With r2SCAN, we obtain for copper diffusion by exchange with a vacancy in ZrN (space group Fm-3m, No. 225) (N sublattice, paired with V_N, rich limits at the elemental references or the onset of spontaneous vacancy formation, other compounds not considered) (remark: this method missed its lab check; diffusion in real samples may be far faster) an activation energy of diffusion with equilibrium vacancies (Zr-rich) of 3.01 eV and an activation energy of diffusion with equilibrium vacancies (N-rich) of 5.23 eV.
Calculations on molybdenum diffusion by exchange with a vacancy in NiAl (space group Pm-3m, No. 221) (Al sublattice, paired with V_Al, rich limits at the elemental references or the onset of spontaneous vacancy formation, other compounds not considered) with PBEsol on r2SCAN geometries (remark: the same calculation in r2SCAN missed its lab check; diffusion in real samples may be far faster) yield an activation energy of diffusion with equilibrium vacancies (Ni-rich) of 2.87 eV and an activation energy of diffusion with equilibrium vacancies (Al-rich) of 3.99 eV.